crystal & symmetry & system & theory & remark & result \\
\hline
WCr$_2$P$_3$ & #187 & (11$\bar{2}$0)-oriented surface, 6.2 Å thick & PBE & doubtful: it includes the strain energy of another functional's geometry & surface energy 2.39 J/m² \\
ordered Hf$_{0.5}$Zr$_{0.5}$S$_{0.5}$SeTe$_{0.5}$ & - & free-standing 2D crystal & r²SCAN & - & lattice constant a 3.812 Å; lattice constant b 6.603 Å; mean distance to the nearest neighbour 2.643 Å; height between the outermost atoms 3.365 Å; mean distance from Hf to its 6 nearest neighbours 2.688 Å; mean distance from Zr to its 6 nearest neighbours 2.726 Å \\